| Crystal | Case | Functional | Remark | Infrared intensity I⊥ (per cell, field perpendicular to the surface plane) [km/mol] |
|---|---|---|---|---|
| alpha-cristobalite SiO2 (101) surface carrying 4.9 × 10¹⁴ single silanols/cm² | band of the torsion of OH bonded to Ta (the lower in wavenumber of 2 such; one mode per cell) at the reacting site before the step Ta-O-H* + HfCl4 → Ta-O-HfCl3* + HCl (earlier: TaCl5 binds at O-H and loses Cl as HCl, then H2O replaces the grafted group's Cl with OH, releasing HCl (four times)), 1.6 nm² surface cell | DFT (PBEsol) | not checked against measurements; less sure, as it couples to atoms that were held | 87 |